Computed values

When the etch step (*Ge)2(*GeH)GeBr + H2O(g) → (*Ge)2GeBr(OH) + *GeH2 (H2O breaking the Ge-Ge dimer bond) on dimerized Ge(100)-(2×1) with one terminal Ge-H bond per dimer atom (1.28 nm² supercell) is calculated with r2SCAN+rVV10 (remark: so low a frequency is only rough), the lower bound on the transition state's imaginary frequency is 130 cm-1.

When the reaction Mg-O-H* + TiCl4 → Mg-O-TiCl3* + HCl (next cycle's ligand exchange; following O-H* + MgCp2 → O-Mg(C5H5)* + CpH and then O-Mg(C5H5)* + H2O → O-Mg(OH)* + CpH; the grafted Mg is bonded to two O and one OH of the surface) on (101) face of α-cristobalite (SiO₂) bearing 4.9 single silanols (≡Si–OH) per square nanometre (1.63 nm² surface cell) is calculated with r2SCAN+rVV10 (remark: the reference surface relaxed to a lower form; the starting fragment isn't quite the equation's; so low a frequency is only rough), the lower bound on the transition state's imaginary frequency is 118 cm-1.